Simulation summary

Compound, System, Theory, Remark, Equilibrium charge state for any Fermi level position in the Si gap [e]
"substitutional N on the Si sublattice with added H, close to the interface of SiO₂ on Si(001) (model 3)", "d_int = 3.9 Å (in Si, from interface #1)", HISS, one site in one model; shallow levels aren't counted, 0.00